Computed values

The reaction O-H* + Hf(NMe2)4 → O-Hf(NMe2)3* + HNMe2 (Hf(NMe2)4 = tetrakis(dimethylamido)hafnium) on methylated a-SiO₂ slab modeling SiOCH, bearing 2.8 Si-CH₃ groups and 1.4 OH groups per nm² (10 Pa gas pressure, 1.45 nm² cell) was studied in transition-state theory on optB88-vdW//r2SCAN+rVV10 (remark: r2SCAN+rVV10 missed its lab check on sticking probabilities; an upper limit; no saddle was found; one patch of a glass that a learned potential made; the slab may have a lower form), where its log₁₀ of the net reaction rate per surface site (s⁻¹) at 150 °C, side reactions ignored equals 4.1, its log₁₀ of the net reaction rate per surface site (s⁻¹) at 250 °C, side reactions ignored equals 4.1, its log₁₀ of the net reaction rate per surface site (s⁻¹) at 350 °C, side reactions ignored equals 4.0 and its log₁₀ of the net reaction rate per surface site (s⁻¹) at 450 °C, side reactions ignored equals 4.0.

Within transition-state theory on r2SCAN+rVV10, the reaction N-H* + HfCl4 → N-HfCl3* + HCl at a full inhibitor layer of methanesulfonic acid (bound by MeSO3H + NH2* → CH3SO3* + NH3; 3.4 per nm²), less one molecule per cell, on a-Si₃N₄ with 4.3 NH₂/nm² and 4.3 NH/nm² (10 Pa gas pressure, 1.16 nm² cell) (remark: not checked against measurements; an unconfirmed saddle; its edge-sharing tetrahedra may be unusually reactive; one patch of a glass that a learned potential made; the slab has a lower form; with estimated vibrations) is found to have a log₁₀ of the net reaction rate per surface site (s⁻¹) at 150 °C, side reactions ignored of -0.5, a log₁₀ of the net reaction rate per surface site (s⁻¹) at 250 °C, side reactions ignored of 0.0 and a log₁₀ of the net reaction rate per surface site (s⁻¹) at 350 °C, side reactions ignored of -0.2.

Within transition-state theory on ωB97M-V//r2SCAN+rVV10, the reaction O-H* + Hf(NMe2)4 → O-Hf(NMe2)3* + HNMe2 (Hf(NMe2)4 = tetrakis(dimethylamido)hafnium) at a full inhibitor layer of iodoethane (bound by EtI → C2H5* + I*; 1.7 per nm²), less one molecule per cell, on amorphous HfO₂ surface with an OH density of 6.7 nm⁻² (10 Pa gas pressure, 1.19 nm² cell) (remark: not checked against measurements; one patch of a glass that a learned potential made; other bonds change too; with estimated vibrations) is found to have a log₁₀ of the net reaction rate per surface site (s⁻¹) at 150 °C, side reactions ignored of 4.1, a log₁₀ of the net reaction rate per surface site (s⁻¹) at 250 °C, side reactions ignored of 4.1 and a log₁₀ of the net reaction rate per surface site (s⁻¹) at 350 °C, side reactions ignored of 3.7.

Within transition-state theory on rev-vdW-DF2//r2SCAN+rVV10, the reaction Ru(tmm)(CO)3 → Ru(tmm)(CO)2* + CO* (Ru(tmm)(CO)3 = tricarbonyl(trimethylenemethane)ruthenium) at a full inhibitor layer of aniline (bound by aniline → C6H6N* + ½ H2; 2.6 per nm²) on bare Mo(110) (1.54 nm² cell, gas at 10 Pa) (remark: not checked against measurements; from a constrained structure, not a true saddle; the inhibitors move aside, over an unknown barrier; the product can fall back, so it assumes a further step that takes 1 s; the top may be a constrained point on the way into the layer; with estimated vibrations) is found to have a log₁₀ of the net reaction rate per surface site (s⁻¹) at 150 °C, side reactions ignored of -14.2, a log₁₀ of the net reaction rate per surface site (s⁻¹) at 250 °C, side reactions ignored of -14.4 and a log₁₀ of the net reaction rate per surface site (s⁻¹) at 350 °C, side reactions ignored of -14.6.

The reaction O-H* + ZnEt2 → O-ZnEt* + C2H6 (ZnEt2 = diethylzinc) on amorphous Al2O3 with 7.2 OH per nm² (1.11 nm² cell, gas at 10 Pa) was studied in transition-state theory on rev-vdW-DF2//r2SCAN+rVV10 (remark: this method missed its lab check on sticking probabilities; one patch of a glass that a learned potential made; the slab has a lower form), where its log₁₀ of the net reaction rate per surface site (s⁻¹) at 150 °C, side reactions ignored equals 3.9, its log₁₀ of the net reaction rate per surface site (s⁻¹) at 250 °C, side reactions ignored equals 3.0, its log₁₀ of the net reaction rate per surface site (s⁻¹) at 350 °C, side reactions ignored equals 2.4 and its log₁₀ of the net reaction rate per surface site (s⁻¹) at 450 °C, side reactions ignored equals 1.9.

The reaction aniline → NHPh* + H* (by N-H scission, opening one of the surface's Si-Ge bonds) on (2×1)-reconstructed Si₀.₅Ge₀.₅(100) with each dimer atom capped by one H (10 Pa gas pressure, 1.22 nm² cell) was studied in transition-state theory on r2SCAN+rVV10 (remark: this method missed its lab check on sticking probabilities; one random arrangement of the alloy; the product can fall back, so it assumes a further step that takes 1 s), where its log₁₀ of the net reaction rate per surface site (s⁻¹) at 150 °C, side reactions ignored equals -8.0, its log₁₀ of the net reaction rate per surface site (s⁻¹) at 250 °C, side reactions ignored equals -8.4, its log₁₀ of the net reaction rate per surface site (s⁻¹) at 350 °C, side reactions ignored equals -9.2 and its log₁₀ of the net reaction rate per surface site (s⁻¹) at 450 °C, side reactions ignored equals -9.8.

Within transition-state theory on optB88-vdW//r2SCAN+rVV10, the reaction Ru(tmm)(CO)3 → C7H5O3Ru* + H* (by C-H scission; Ru(tmm)(CO)3 = tricarbonyl(trimethylenemethane)ruthenium) at a full inhibitor layer of 1,2,4-triazole (bound by triazole → C2H3N3*; 3.8 per nm²) on bare ruthenium(0001) (10 Pa gas pressure, 1.57 nm² cell) (remark: not checked against measurements; assumes that the H is carried off; with estimated vibrations) is found to have a log₁₀ of the net reaction rate per surface site (s⁻¹) at 150 °C, side reactions ignored of -8.3, a log₁₀ of the net reaction rate per surface site (s⁻¹) at 250 °C, side reactions ignored of -6.9 and a log₁₀ of the net reaction rate per surface site (s⁻¹) at 350 °C, side reactions ignored of -6.0.

The reaction Mo(NtBu)2(NMe2)2 → Mo(NtBu)2(NMe2)* + NMe2* (Mo(NtBu)2(NMe2)2 = bis(tert-butylimido)bis(dimethylamido)molybdenum) on bare copper(111) (10 Pa gas pressure, 1.48 nm² cell) was studied in transition-state theory on r2SCAN+rVV10 (remark: this method missed its lab check on sticking probabilities; the product can fall back, so it assumes a further step that takes 1 s), where its log₁₀ of the net reaction rate per surface site (s⁻¹) at 150 °C, side reactions ignored equals 3.9, its log₁₀ of the net reaction rate per surface site (s⁻¹) at 250 °C, side reactions ignored equals 4.0, its log₁₀ of the net reaction rate per surface site (s⁻¹) at 350 °C, side reactions ignored equals 1.8 and its log₁₀ of the net reaction rate per surface site (s⁻¹) at 450 °C, side reactions ignored equals -0.7.